Simulation summary

crystal, case, theory, remark, weakening of adsorption relative to the clean surface (positive if weaker) [eV]
NH2NH on Ru(0001) with 3.1 Me-amd nm⁻² preadsorbed, "1.59 nm² cell, Me-amd: N,N'-dimethylacetamidinate", rev-vdW-DF2, this method missed its lab check on clean surfaces; the clean surface's cell may differ in width, 0.90
Al(C2H5)3 adsorbed on Al-terminated RuAl(100) precovered with 2.5 Me-amd per nm², "1.61 nm² cell, Me-amd: N,N'-dimethylacetamidinate", RPBE//rev-vdW-DF2, the same calculation in rev-vdW-DF2 missed its lab check on clean surfaces; the clean surface's cell may differ in width, 2.21
Co(Me-amd)2 adsorbed on Si-terminated CoSi2(111) precovered with 6.1 I per nm², "1.49 nm² cell, Me-amd: N,N'-dimethylacetamidinate", RPBE//rev-vdW-DF2, the same calculation in rev-vdW-DF2 missed its lab check on clean surfaces; an adsorbed state may be short-lived; the search may have missed a lower arrangement of the layer; it binds differently on the clean surface, 1.95
Rh(CH2CHCH2)(CO)2(ads) on H-precovered Rh(211) with an H areal density of 11.2 × 10^14 cm⁻², 1.07 nm² cell, optB88-vdW//rev-vdW-DF2, the same calculation in rev-vdW-DF2 missed its lab check on clean surfaces; it binds differently on the clean surface, 1.05
Ir(EtCp)(cod) adsorbed on Ir(111) precovered with 3.7 CO per nm², "1.61 nm² cell, cod: 1,5-cyclooctadiene", RPBE//rev-vdW-DF2, the same calculation in rev-vdW-DF2 missed its lab check on clean surfaces; it binds differently on the clean surface, 0.64
Si3H8 adsorbed on Si-terminated TaSi2(10-12) precovered with 7.9 CH3O per nm², 1.53 nm² cell, r²SCAN+rVV10//rev-vdW-DF2, the same calculation in rev-vdW-DF2 missed its lab check on clean surfaces; the surface itself rearranges; the layer rearranges into a lower form than its reference; an adsorbed state may be short-lived; it may split as it lands; the layer has a lower arrangement that the search missed; the search may have missed a lower arrangement of the layer; may include a further rebuilding of the surface; the clean surface was searched harder than the layer; it binds differently on the clean surface, 0.85
HCOOH adsorbed on the Mo(110) surface with 2.3 preadsorbed acetylacetonate ligands per nm², "1.75 nm² cell, acac: acetylacetonate", r²SCAN+rVV10//rev-vdW-DF2, the same calculation in rev-vdW-DF2 missed its lab check on clean surfaces; the layer has a lower arrangement that the search missed; the clean surface's cell may differ in width, 0.49
SiH3SiH2SiH2 adsorbed on Si-terminated IrSi(011) (axes b < a < c) precovered with 7.6 Si per nm², 1.57 nm² cell, r²SCAN+rVV10//rev-vdW-DF2, the same calculation in rev-vdW-DF2 missed its lab check on clean surfaces; an adsorbate has partly split; an adsorbed state may be short-lived, 1.49
AlH(CH3)2 adsorbed on Al/Ni-terminated NiAl(110) precovered with 3.0 Me-amd per nm², "1.64 nm² cell, Me-amd: N,N'-dimethylacetamidinate", optB88-vdW//rev-vdW-DF2, the same calculation in rev-vdW-DF2 missed its lab check on clean surfaces; the clean surface's cell may differ in width, 0.82
AlH(CH3)2 adsorbate on the Al-terminated θ-CuAl2(001) surface carrying 2.2 hfac nm⁻², "1.83 nm² cell, hfac: hexafluoroacetylacetonate", r²SCAN+rVV10//rev-vdW-DF2, the same calculation in rev-vdW-DF2 missed its lab check on clean surfaces; the layer rearranges into a lower form than its reference; the search may have missed a lower arrangement of the layer; the clean surface's cell may differ in width, -0.07
SiH2CH3 on the Ni/Si-terminated (111) facet of NiSi after preadsorption of 1.9 Cp rings per nm², 1.54 nm² cell, rev-vdW-DF2, this method missed its lab check on clean surfaces; the clean surface's cell may differ in width, 0.00
CH3 on the Co/Si-terminated (100) facet of CoSi after preadsorption of 1.9 Cp rings per nm², 1.56 nm² cell, rev-vdW-DF2, this method missed its lab check on clean surfaces; the clean surface's cell may differ in width, 0.06